Simulation summary

Hf2Fe3Zn [P63/mmc] | r²SCAN | E_form -0.2 eV atom⁻¹
Mg2FeTeO6 [P1] | HSE | calculated energy band gap 2.0 eV